Calculated properties

Ga2La3Pd7 [I4/mmm, tetragonal] by DFT-r2SCAN => wavelength of the dip in R(λ) 490 nm, dip reflectance 45 %